formula & system & method & remark & result \\
\hline
beta-Ga$_2$O$_3$ & germanium-zinc pair ($\mathrm{Ge_{Ga}}$–$\mathrm{Zn_{Ga}}$), charge 0, on the Ga site with 4 O at 1.84 to 1.87 Å, atom: O with 1 Ge at 1.74 Å, 1 Ga at 1.94 Å and 1 Zn at 1.97 Å, 1.7 Å from the defect & HSE06 ΔSCF on r2SCAN geometries & such values missed their lab check & O 1s core-level shift relative to the same site in the perfect crystal 0.16 eV; O 1s core-level binding energy shift relative to the average over O sites in the perfect crystal 0.29 eV \\
a-InGaZnO (In:Ga:Zn = 1:1:2) & O atom (of those within 4 Å) whose 1s level changes most at an O vacancy holding one H (charge +1) & HSE06 ΔSCF on r2SCAN geometries & not checked against measurements; a learned potential made the glass; without the cell's charged background, about 0.2 eV higher per unit of positive charge; some sites include a lasting rearrangement of the glass & ΔE$_B$(O 1s) relative to the O average in the defect-free film (mean of 24 sites) 0.30 eV; O 1s core-level binding energy shift relative to the O average in the defect-free film (minimum over 24 sites) -0.96 eV; highest of 24 site-resolved oxygen 1s binding-energy shifts, with the oxygen mean in the defect-free film taken as zero 1.18 eV; mean O 1s binding-energy shift of the 3 sites coordinated by 1 Ga and 2 Zn, referenced to the mean for O in the defect-free film 0.08 eV; mean O 1s binding-energy shift of the 3 sites coordinated by 1 Ga and 3 Zn, referenced to the mean for O in the defect-free film 0.88 eV; mean O 1s binding-energy shift of the 3 sites coordinated by 1 In and 2 Ga, referenced to the mean for O in the defect-free film 0.55 eV \\
TiN(111), with a full layer of NH in the places of the next N & O atom (in C9H21O3Ti; bonded to C and Ti; accepting an H bond from N; one of 3 alike) of the adsorbed product of the step N-H* + Ti(OiPr)4 → N-Ti(OiPr)3* + iPrOH, coverage 1.08 per nm² & PBEsol ΔSCF on r2SCAN+rVV10 geometries & not checked against measurements; an idealized termination; the product may have lower forms; the hole is probably overscreened in this small cell & core-level O 1s binding-energy shift (relative to O bonded to C and Ti in gaseous Ti(OiPr)4, after adding the adsorbate-free surface's work function) -1.79 eV \\
bare hexagonal La$_2$O$_3$(0001) surface & surface O atom (bonded to 4 La; 0.7 Å below the adsorbate-free surface's top heavy atom) beside reacted SiHMe3 (split into C3H9Si (on O) and H (on La)), coverage 0.83 per nm² & PBEsol ΔSCF on r2SCAN+rVV10 geometries & its lab check passed, but had no case like this; the substrate's O line converged slowly; other products may be lower; a little less sure, as it converged slowly & oxygen 1s core-electron binding energy shift (ΔCEBE) from the same level in the substrate -0.03 eV \\
amorphous In-Ga oxide (In:Ga = 2:1) & O atom (neighbours Ga at 1.97 Å (which has 4 O), Ga at 2.10 Å (5 O), In at 2.12 Å (6 O), In at 2.23 Å (7 O); 1.89 Å from the defect) at an O vacancy (charge +2; the missing O was bonded to 2 In and 1 Ga; nearest metals Ga at 2.0 Å, In at 2.3 Å, In at 2.5 Å, Ga at 2.7 Å and In at 3.0 Å) & r2SCAN ΔSCF & not checked against measurements; a learned potential made the glass; without the cell's charged background, about 0.2 eV higher per unit of positive charge & ΔBE(O 1s) relative to the O mean in the defect-free film 0.74 eV \\
La-doped HfO2/SiO2 on Si(001) & added O atom (bonded to 1 H at 0.96 Å and 1 Si at 1.63 Å with an angle of 123°; 0.9 Å into the amorphous SiO2 from the Si/SiO2 interface at the channel's lower face) at a Si dangling bond (backed by two Si and one O) with added OH (charge 0; 0.7 Å into the amorphous SiO2 from the Si/SiO2 interface at the channel's lower face) in a stack & r2SCAN ΔSCF on HSE06 geometries & atoms' shifts narrowly missed their lab check; one small model of the interface & ΔBE of O 1s (reference: mean line inside the a-SiO$_2$ on top of the channel, defect absent) -0.53 eV \\
amorphous Ga-Zn oxide (Ga:Zn = 5:1) & O atom (neighbours Ga at 1.81 Å (which has 4 O), Ga at 1.83 Å (5 O), Zn at 2.12 Å (5 O); 2.91 Å from the defect) at an O vacancy holding one H (charge +1; as H on metal; the missing O was bonded to 3 Ga; nearest metals Ga at 1.7 Å, Ga at 2.7 Å, Ga at 2.8 Å, Ga at 3.1 Å and Ga at 3.4 Å) & HSE06 ΔSCF on r2SCAN geometries & not checked against measurements; a learned potential made the glass; without the cell's charged background, about 0.2 eV higher per unit of positive charge & ΔBE(O 1s) relative to the O mean in the defect-free film -0.45 eV \\
a-InGaZnO (In:Ga:Zn = 4:1:1) & O atom (neighbours In at 2.14 Å (which has 5 O), In at 2.16 Å (5 O), In at 2.21 Å (5 O), In at 2.23 Å (6 O); 2.68 Å from the defect) at an O vacancy holding one H (charge +1; as H on metal; the missing O was bonded to 4 In; nearest metals In at 2.1 Å, In at 2.2 Å, In at 2.3 Å, In at 2.8 Å and In at 3.8 Å) & HSE06 ΔSCF on r2SCAN geometries & not checked against measurements; a learned potential made the glass; without the cell's charged background, about 0.2 eV higher per unit of positive charge & ΔBE(O 1s) relative to the O mean in the defect-free film 0.34 eV \\
all-amorphous HfO$_2$-on-InGaZn$_4$O$_7$ stack & O atom (bonded to 1 H at 0.98 Å, 2 Zn at 1.96 to 2.05 Å and 1 Hf at 2.31 Å; bonded to the added H; 0.8 Å into the amorphous InGaZn4O7 from the interface) at an O vacancy with added 2 H (charge +4; 0.5 Å into the amorphous InGaZn4O7 from the interface) in a stack & HSE06 ΔSCF & atoms' shifts narrowly missed their lab check; one small model of the interface; includes a wider rearrangement of the stack; an unsure alignment; atoms move off their sites; the passivant doesn't stay bonded at the defect; the defect has rebonded away from its first site & core-level shift (CLS) of O 1s from its mean binding energy inside the pristine (defect-free) amorphous InGaZn$_4$O$_7$ 2.23 eV \\
film of SiO$_2$ on (110) Si$_{0.75}$Ge$_{0.25}$ fully strained to Si & O atom (bonded to 2 Si at 1.63 to 1.64 Å with an angle of 125°; 2.5 Å from the defect's centre; 1.1 Å into the amorphous SiO2 from the interface) at interstitial H (charge +1; 1.4 Å into the Si0.75Ge0.25 from the interface) in a stack & r2SCAN ΔSCF on HSE06 geometries & atoms' shifts narrowly missed their lab check; one small model of the interface & defect-induced shift in the O 1s binding energy of the same atom 0.67 eV \\
zircon (O$_4$SiZr) & lanthanum replacing zirconium ($\mathrm{La_{Zr}}$), charge -1, atom: O with 1 Si at 1.60 Å, 1 Zr at 2.16 Å and 1 La at 2.32 Å, 2.3 Å from the defect & PBEsol ΔSCF on r2SCAN geometries & such values missed their lab check & O 1s XPS chemical shift relative to the defect-free host -0.62 eV \\
amorphous In-Ga-Zn oxide (In:Ga:Zn = 1:1:4) & O atom (of a hydroxyl; neighbours Ga at 1.87 Å (which has 4 O), Zn at 2.10 Å (4 O), Zn at 2.25 Å (4 O); H at 0.986 Å; 0.99 Å from the defect) at interstitial H (charge -1; as a hydroxyl; nearest metals Ga at 2.4 Å, Ga at 2.6 Å, Ga at 2.6 Å, Zn at 2.7 Å and Zn at 2.8 Å) & r2SCAN ΔSCF & a learned potential made the glass; it may ionize in a larger cell; metals trap two of the electrons, and in HSE06 such forms are almost never as stable as charge +1; includes a lasting rearrangement of the glass; without the cell's charged background, about 0.2 eV higher per unit of positive charge & ΔBE(O 1s) relative to the O mean in the defect-free film 2.02 eV \\